Computed values

According to DFT (LDA), a bilayer of H-WSTe (Te-W-S from the bottom) on H-WSTe (S-W-Te from the bottom) sliding from AbA BcB to AbA CaC stacking (atomic planes listed from the bottom, A/B/C for anions and a/b/c for cations) (remark: not checked against measurements) has a 2D stiffness coefficient C11 of a single layer of 129.4 N/m and a 2D stiffness coefficient C12 of a single layer of 21.4 N/m.